Computed values

Calculations on tetragonal Pd2AuMg (P42/mmc) (+1.5% uniaxial strain along [110], other dimensions held) with rev-vdW-DF2 yield a density of states within about 0.4 eV of the Fermi level of 0.310 states/eV per atom. Calculations on orthorhombic Sr4TiRuO8 (Cmmm) with r2SCAN yield a density of states within about 0.4 eV of the Fermi level of 0.203 states/eV per atom, a spin polarisation near the Fermi level of -99.03 % and a largest spin moment on one atom of 1.430 μB. Calculations on orthorhombic Nb2WReS8 (Pmm2) with PBEsol yield a density of states within about 0.4 eV of the Fermi level of 0.461 states/eV per atom. With AM05, we obtain for La2NiSn (Pnma) a density of states within about 0.4 eV of the Fermi level of 0.812 states/eV per atom. Calculations on HfMoSn2S8 (C2/m) (+1.6% biaxial strain in the (001) plane) with LDA yield a density of states within about 0.4 eV of the Fermi level of 0.472 states/eV per atom. Calculations on monoclinic Ca2N2S (C2/c) with BEEF-vdW yield a density of states within about 0.4 eV of the Fermi level of 0.543 states/eV per atom. With SCAN+rVV10, we obtain for triclinic C12H16Cl2AgN4O8 (P-1) a density of states within about 0.4 eV of the Fermi level of 0.066 states/eV per atom. Calculations on MoSn3Se8 (P3m1) with r2SCAN+rVV10 (remark: doubtful) yield a density of states within about 0.4 eV of the Fermi level of 0.258 states/eV per atom.